Calculated properties

Compound, Symmetry, Case, Method, Remark, Emission peak if radiative (electron capture at charge +3) [eV]
monoclinic Al7BN8, "Cm, monoclinic", "interstitial As atom, chemically ordered alloy", r²SCAN with HSE06 band edges, a lower state may be missing; an unsure finite-size correction; such peaks were too low in GaN, 1.25